P_Se (3-fold site) in CdTlRbSe2 (C2/m, no. 12) (1 out of 12) was studied in r2SCAN meta-GGA, where its substitutional energy equals 2.32 eV.
Within DFT-LDA, a ZnCu2SiS3Te(010) slab (Cm, no. 8) (7.5 Å slab) is found to have an ionization potential of 5.55 eV.
a Nb2TaO6(001) slab (P4_2/mnm, no. 136) (13.1 Å slab) was studied in DFT (PBEsol), where its D(E) averaged from about 0.2 eV below to about 0.2 eV above EF equals 0.448 states/eV per atom.
Within DFT-LDA, Mn2SeSO8 (Amm2, no. 38) is found to have a net spin moment of 0.83 μ_B/atom.
CrPdO4 (I4_1md, no. 109) was studied in PBEsol+DMFT, where its largest lasting magnetic moment of any d shell in the paramagnetic regime equals 1.925 μ_B and its largest instantaneous d-shell moment m_inst equals 2.357 μ_B.
Within r2SCAN meta-GGA, Sr4Mg2Bi3P (Cm) is found to have a me* of 0.14 m0.
Within r2SCAN meta-GGA, a RuTi3(010) slab (Immm, no. 71) (13.3 Å slab) is found to have an E_surf of 2.21 J m⁻².
Pt_Au (6-fold site) in In2ZnAu7Sb2 (Fmmm, no. 69) (1 out of 14) was studied in r2SCAN meta-GGA, where its a-axis lattice constant equals 5.608 angstrom, its lattice parameter b equals 5.609 angstrom, its cell length c equals 33.25 angstrom, its average of the 6 shortest interatomic distances from the doping site equals 2.759 angstrom and its lattice volume change on a per-atom basis equals -0.718 %.